Calculated properties

cleavage of the Si–O bond by H3PO4 in water for the Si(OSiH3)3-OH cluster model of SiO2, 3 extra explicit H2O, [etchant] = 1 M, associative pathway by ωB97M-V/SMD//B3LYP-D4 (remark: this method missed its lab check) => Gibbs energy barrier at 25 °C (largest rise from the reactants or any minimum reached first) 69.3 kJ/mol, log10 of the Eyring rate per bond in s⁻¹ (25 °C, 1 mol/L of etchant) 0.6, log10 of the second-order Eyring rate constant per bond in L mol⁻¹ s⁻¹ (25 °C, dilute limit) 0.6
low-density amorphous InGaZnO4 (4.75 g/cm³), In atom (neighbours O at 2.02, 2.06, 2.06 and 2.11 Å; nearest metal Zn at 3.26 Å; 4.72 Å from the defect) at an O vacancy holding one H (charge 0; as H on metal; the missing O was bonded to 2 In and 1 Ga; nearest metals Ga at 1.8 Å, In at 2.2 Å, In at 2.4 Å, Ga at 3.3 Å and Zn at 3.3 Å) by LAK on r2SCAN geometries (remark: a learned potential made the glass; it may ionize in a larger cell; this form is never the stable one in HSE06) => net s spin on the atom (in its PAW sphere) 0.007 electrons, net p spin on the atom (in its PAW sphere) 0.003 electrons, net d spin on the atom (in its PAW sphere) 0.001 electrons
the gas-phase dissociative electron attachment e⁻ + BF3(py) → BF3⁻ + pyridine, py: pyridine by ωB97M-V//ωB97X-D3(BJ) (remark: not checked against measurements) => thermochemical threshold energy at 0 K 1.58 eV
α-cristobalite SiO2(101) with 4.9 F per nm², ligand transfer F* + In(CH3)3 → CH3* + InF(CH3)2, which hands CH3 to a top Si atom (originally bonded to 3 O and 1 F), 1.63 nm² cell by HSE06-D3(BJ)//r2SCAN+rVV10 (remark: not checked against measurements) => adsorption energy before reaction (negative if bound) -0.49 eV, reaction energy (from the separated reactants to the separated products) 0.05 eV, reaction energy (from the separated reactants to the adsorbed products, before desorption) -0.69 eV, desorption energy of the gaseous product 0.74 eV
missing N atom near the interface of an Al2O3 film on Al0.25Ga0.75N(0001), Ga-face (0001) Al0.25Ga0.75N against Al2O3, interface 1, 1.5 Å into the Al0.25Ga0.75N, local environment 1 Al + 3 Ga by HISS (remark: one site in one model; the defect moves or rebonds away from this site; the same calculation in HSE06 missed its lab check) => effective correlation energy U (charge 0) -0.90 eV
gadolinium-doped wurtzite Al0.67Sc0.33N (8.33% of cation sites), zero pressure, one Al28Sc16Gd4N48 SQS by r2SCAN+rVV10 => effective coordination number of N 3.7, mean bond length of N 1.971 Å
hydrogenated amorphous silicon, with 10% H (modelled as H12Si108), reaction Si-Si + NH3 → Si-NH2 + H-Si of one molecule with one Si-Si bond, at one 2.37 Å bond picked as typical, with the attacked Si bonded to 4 Si, and the leaving Si to 4 Si at angles of 90°, 96° and 116° to the bond by PBE0-D3(BJ) on r2SCAN+rVV10 geometries (remark: a learned potential made the glass; the highest of 2 saddles) => calculated gap of the cell at Γ (at the transition state) 1.64 eV
elementary step CH3C(CH2)CH2* + * → CH3C(CH)CH2* + H* on W(110) by rev-vdW-DF2 (remark: this method missed its lab check) => activation barrier from the adsorbed reactant 0.41 eV